First-principles data

When SiGe₅N₈ [Pm] (+0.8% uniaxial strain along [010]) is calculated with DFT (PBE), the average electron effective mass is 0.27 m0.